Crystal; Case; Method; Bader charge on the reacting Si atom in the transition state [e]; Bader charge on the reacting F atom in the transition state [e]; Bader charge on the reacting Sn atom in the transition state [e]; Bader charge on the reacting C atom in the transition state [e]
F-covered α-cristobalite SiO2(101), 4.9 F per nm²; ligand transfer F* + Sn(CH3)4 → CH3* + SnF(CH3)3, which hands CH3 to a top Si atom (originally bonded to 3 O and 1 F), simulation cell with a 1.63 nm² cross-section parallel to the surface; r2SCAN+rVV10; 3.32; -0.89; 1.75; -0.72